DFT results

| crystal | system | method | CBM effective mass [mₑ] | experiment |
|---|---|---|---|---|
| 14H-SiC | ε_biax = -1.5% in the (10-10) plane | PBEsol | 0.44 | unstrained SiC (phase not stated): electron mass 0.6 m_e |